First-principles data

compound, space group, theory, result
Y3Fe2Al3O12 garnet, -, HSE06, max. abs. magnetic moment per Fe atom (within atomic spheres) 4.10 Bohr magnetons
Ni8GeSi2, Immm, r²SCAN, average volume per atom 11 Å³/atom